First-principles data

thermal ALD of TiSi2 on Si-terminated C54-TiSi2(111) from TiF4, then Si2Cl6, then H2, doses: 10 Pa for 2 s then 100 Pa for 10 s then 100 Pa for 10 s, with 5 s purges
functional: a mean-field microkinetic model on RPBE//rev-vdW-DF2 (worse than guessing on published processes)
remark: this model missed its lab check; some by-products' volatility is assumed; saturation is unsure, as dense layers rebuild the surface; no growth of TiSi2; that may be false, as this functional puts deposition too far uphill
net growth per cycle of silicon at a deposition temperature of 100 °C: 0.00 atoms/nm²
net growth per cycle of titanium at a deposition temperature of 100 °C: 0.00 atoms/nm²
net growth per cycle of silicon at a deposition temperature of 200 °C: 0.00 atoms/nm²
net growth per cycle of titanium at a deposition temperature of 200 °C: 0.00 atoms/nm²
net growth per cycle of silicon at a deposition temperature of 300 °C: 0.00 atoms/nm²
net growth per cycle of titanium at a deposition temperature of 300 °C: 0.00 atoms/nm²

thermal atomic layer deposition of WSi2 from WBr5, followed by SiHCl3 and then H2, on the Si-terminated (112) surface of tetragonal WSi2, doses: 10 Pa for 2 s then 100 Pa for 10 s then 100 Pa for 10 s, with 5 s purges
functional: a mean-field microkinetic model on rev-vdW-DF2 (worse than guessing on published processes)
remark: this model missed its lab check; growth from the precursor alone may be false; some by-products' volatility is assumed; saturation is unsure, as dense layers rebuild the surface; by-products leave only because the model's crowding weakens their binding; self-limited growth, off the film's composition
net growth per cycle of silicon at a deposition temperature of 300 °C: 0.00 atoms/nm²
net growth per cycle of tungsten at a deposition temperature of 300 °C: 0.55 atoms/nm²

thermally activated (plasma-free) ALD of TaSi2 on TaSi2(10-12) with Si termination, half-cycles in the order Ta(CH3)3Cl2, Si3H8, doses: 10 Pa for 2 s then 100 Pa for 10 s, with 5 s purges
functional: a mean-field microkinetic model on rev-vdW-DF2 (worse than guessing on published processes)
remark: this model missed its lab check; the model has no sink for the precursor's carbon, so any that stays limits growth; saturation is unsure, as dense layers rebuild the surface; no growth of TaSi2, with solid C favoured; that may be false, as this functional puts deposition too far uphill
net growth per cycle of silicon at a deposition temperature of 300 °C: 0.00 atoms/nm²
net growth per cycle of tantalum at a deposition temperature of 300 °C: 0.00 atoms/nm²